* Be3MgO4 (beryllium magnesium oxide) in I-42m, #121, -1% biaxial strain in the (100) plane: r²SCAN calculated electronic band gap 6.76 eV